Cs2LiAsBr6 (P4/mmm) was studied in PBE (remark: doubtful), where its density of states within about 0.2 eV of the Fermi level equals 0.161 states/eV per atom.